Simulation summary

| Formula | Space group | Case | Method | Remark | Result |
|---|---|---|---|---|---|
| pyrochlore Os₂Cd₂O₇ | - | uniaxially strained by -3% along [111] | DFT-PBEsol | - | near-Fermi-level density of states (DOS, window half-width ≈ 0.4 eV) 0.557 states/eV per atom; elastic strain energy 8.792 meV/atom; uniaxial normal stress (compression negative) -7.518 GPa |
| Ba4Sb3 | I-43d | - | r2SCAN+rVV10 | doubtful | near-Fermi-level density of states (DOS, window half-width ≈ 0.4 eV) 0.641 states/eV per atom |
| Sb8Se3Te | P3m1 | -1.2% biaxial strain in the (0001) plane | SCAN | doubtful | near-Fermi-level density of states (DOS, window half-width ≈ 0.4 eV) 0.413 states/eV per atom |
| TiMo2SnSe8 | C2/m | -3% uniaxial strain along [001] | r2SCAN+SOC | - | near-Fermi-level density of states (DOS, window half-width ≈ 0.4 eV) 0.476 states/eV per atom |
| Pb3HfNb2O9 | Cmmm | - | DFT-r2SCAN | - | near-Fermi-level density of states (DOS, window half-width ≈ 0.4 eV) 0.299 states/eV per atom |
| Ge₃Ga₂Te₆ | R3m | (0001) in-plane biaxial strain of +2% | DFT-r2SCAN | - | near-Fermi-level density of states (DOS, window half-width ≈ 0.4 eV) 0.303 states/eV per atom |
| Mn₂CdO₃ | C2/m | magnetic ordering: ferromagnetic | DFT (LDA) | - | near-Fermi-level density of states (DOS, window half-width ≈ 0.4 eV) 0.184 states/eV per atom; spin polarisation of the electronic states near the Fermi level 46.75 %; largest local spin magnetic moment μ_spin 4.745 Bohr magnetons |
| ordered Sn₀.₂₅Ge₁.₇₅C | P3m1 | - | GFN1-xTB (tight binding) | - | near-Fermi-level density of states (DOS, window half-width ≈ 0.4 eV) 0.104 states/eV per atom |